DFT results

VO (Cmcm) was studied in r2SCAN+U, where its bulk modulus equals 184 GPa.
Li$_{5}$Nb$_{8}$O$_{16}$ (P$\bar{3}$m1) was studied in DFT (r2SCAN), where its bulk modulus equals 108 GPa.
Within r2SCAN+rVV10, La$_{3}$Bi$_{5}$O$_{8}$I$_{4}$Cl$_{4}$ (Pmm2) is found to have a bulk modulus of 45 GPa.
Within DFT (r2SCAN), TaFeOsAl (F$\bar{4}$3m) is found to have a bulk modulus of 260 GPa.
Within DFT (r2SCAN), HgZn$_{2}$Si$_{3}$As$_{6}$ (C2) is found to have a bulk modulus of 74 GPa.
Rb10K9In(N3)20 (P1) was studied in r2SCAN+rVV10, where its bulk modulus equals 25 GPa.
Within DFT (r2SCAN), hexagonal CsTa3W6Si18N36 (P-6m2) is found to have a bulk modulus of 75 GPa.
Within r2SCAN+U+rVV10, Co$_{16}$MoO$_{4}$(TeO$_{6}$)$_{4}$(TeO$_{3}$)$_{3}$ (P1) is found to have a bulk modulus of 63 GPa.
SmYGe$_{2}$ (Cmcm) was studied in DFT (r2SCAN), where its bulk modulus equals 80 GPa.
Within DFT (r2SCAN), Bi6TiF22 (P-1) is found to have a bulk modulus of 34 GPa.
Within r2SCAN+U, Nd$_{14}$O$_{20}$Se (P$\bar{3}$) is found to have a bulk modulus of 125 GPa.
Within DFT (r2SCAN), La10Ru7Rh3Si10 (P-4m2) is found to have a bulk modulus of 69 GPa.